[DFT-r2SCAN] NdAg3Te3(11-26) surface in R-3: specific surface energy = 0.34 J/m²
[DFT-r2SCAN] YSbO4(010) surface in P-1: specific surface energy = 1.43 J/m²
[r2SCAN+rVV10] Ag2SnSeS2(100) surface in Cmc2_1: specific surface energy = 0.31 J/m²
[r2SCAN+rVV10] NaSbTe2(10-11) surface in R-3m: specific surface energy = 0.37 J/m²
[DFT-r2SCAN] Ni3Pd4(111) surface in C2/m: specific surface energy = 1.77 J/m²
[DFT-r2SCAN] CsGaS3(010) surface in P2_1/c: specific surface energy = 0.12 J/m²
[DFT-r2SCAN] Nb7Mo2(011) surface in Immm: specific surface energy = 2.66 J/m²
[DFT-r2SCAN] Sc2Zr2Co2In5(001) surface in P2/m: specific surface energy = 1.12 J/m²
[r2SCAN+rVV10] Th2Zn2Te(01-18) surface in R-3m: specific surface energy = 1.28 J/m²
[r2SCAN+rVV10] LaPdIn5 in P4/mmm, (100) surface: specific surface energy = 0.96 J/m²
[DFT-r2SCAN] Y4AlN3(10-12) surface in P6_3/mmc: specific surface energy = 1.44 J/m²
[DFT-r2SCAN] Sc3Co2Si3(010) surface in Cmcm: specific surface energy = 1.36 J/m²